DFT results

Formula & Space group & Case & Method & Theoretical band gap [eV] \\
\hline
InYAl2N4 & P3m1 & (11-20) surface, 8.5 Å film & r2SCAN & 1.65 \\